Calculations on the I2 stacking fault on (0001) in ZnS (space group P63mc) with DFT-r2SCAN yield a planar fault energy of -13.3 mJ/m² and an unrelaxed fault energy of -12.9 mJ/m².
With HSE06 on r2SCAN geometries, we obtain for the prismatic SF lying in the (11-20) plane of hexagonal SiC (space group #186) (fault vector 1/2[1-101]) (remark: not checked against measurements) a planar fault energy of 1405 mJ/m².
Calculations on the (0001) I2 intrinsic stacking fault in hexagonal InAs (space group #186) with LDA on r2SCAN geometries yield a planar fault energy of -35.7 mJ/m².
Calculations on the (0001) intrinsic I2 fault in a disordered hcp Ru0.75Re0.25 solid solution (in the absence of segregation) with DFT-r2SCAN (remark: this method missed its lab check) yield an excess energy of the fault per unit area of 642 mJ/m².
With PBEsol on r2SCAN geometries, we obtain for the (111) ISF in cubic Ge (space group #227) (at an electron carrier density ne of 10×10^20 cm^-3) (remark: not checked against measurements) a planar fault energy of 55.4 mJ/m².
Calculations on the four-layer ABC-stacked (cubic) inclusion on (0001) in hexagonal Ru (space group #194) (both boundaries taken together) with RPBE on r2SCAN geometries (remark: not checked against measurements) yield a planar fault energy of 1183 mJ/m².
Calculations on the (111) ISF in cubic GaSb (space group #216) (at a hole carrier density nh of 10×10^20 cm^-3) with PBEsol on r2SCAN geometries (remark: not checked against measurements) yield a planar fault energy of 42.7 mJ/m².
With HSE06 on r2SCAN geometries, we obtain for the (111) ISF in cubic Si (space group #227) (ε∥ = +2% (biaxial, in-plane, tension positive)) (remark: not checked against measurements) a planar fault energy of 77.0 mJ/m².
With LDA on r2SCAN geometries, we obtain for the three-layer twin on (111) in cubic Al (space group #225) (both boundaries taken together) (remark: not checked against measurements) a planar fault energy of 117 mJ/m².
With PBEsol on r2SCAN geometries, we obtain for the I1 stacking fault on (0001) in Os (space group P63/mmc) (under 2% compressive biaxial strain in the plane) (remark: not checked against measurements) a planar fault energy of 367 mJ/m².
Calculations on the coherent twin boundary on (111) in Rh (space group Fm-3m) with PBEsol on r2SCAN geometries (remark: not checked against measurements) yield a planar fault energy of 107 mJ/m².
With PBEsol on r2SCAN geometries, we obtain for the extrinsic stacking fault on (0001) in GaN (space group P63mc) (remark: not checked against measurements) a planar fault energy of 66.1 mJ/m².
With HSE06 on r2SCAN geometries, we obtain for the intrinsic stacking fault on (111) in AlAs (space group F-43m) (under 3% compressive strain along the plane's normal, counting the work against that constant stress) (remark: not checked against measurements) a planar fault energy of 34.6 mJ/m².
With RPBE on r2SCAN geometries, we obtain for the anti-phase boundary on the (100) plane in tetragonal AlTi (space group #123) (fault vector 1/2[011]) (remark: the same calculation in r2SCAN missed its lab check) a planar fault energy of 304 mJ/m².
With PBEsol on r2SCAN geometries, we obtain for the (0001) I2 intrinsic stacking fault in hexagonal AlN (space group #186) (2% biaxial compressive strain in the plane) (remark: not checked against measurements) a planar fault energy of 140 mJ/m².
Calculations on the intrinsic stacking fault on (111) in BAs (space group F-43m) (with 10×10²⁰ free electrons per cm³) with HSE06 on r2SCAN geometries (remark: not checked against measurements) yield a planar fault energy of 67.0 mJ/m².